Ba3In2P4 (space group C2/c, No. 15), substitutional Cr impurity at the In site
functional: HSE06
transition level ε(+/0) measured from the VBM: 0.40 eV
transition level ε(+/0) measured down from the CBM: 1.42 eV
transition level ε(0/-) measured from the VBM: 0.76 eV
transition level ε(0/-) measured down from the CBM: 1.06 eV
transition level ε(-/2-) measured from the VBM: 1.36 eV
transition level ε(-/2-) measured down from the CBM: 0.46 eV

LaPS4 (space group I4_1/acd, No. 142), substitutional Mg impurity at the La site, Wyckoff site 8a, x = 0, y = 0.25, z = 0.38
functional: HSE06
remark: further charges may be stable
transition level ε(+/-) measured from the VBM: 0.79 eV
transition level ε(+/-) measured down from the CBM: 2.75 eV

Hf2Pd2AlSb (space group I-42d, No. 122), substitutional Se impurity at the Sb site
functional: r2SCAN with HSE06 band edges
transition level ε(+/0) measured from the VBM: 0.67 eV
transition level ε(+/0) measured down from the CBM: 0.01 eV

Bi3Al5O12 (space group Ia-3d), Sn on Bi's site
functional: HSE06
transition level ε(+/-) measured from the VBM: 2.29 eV
transition level ε(+/-) measured down from the CBM: 2.07 eV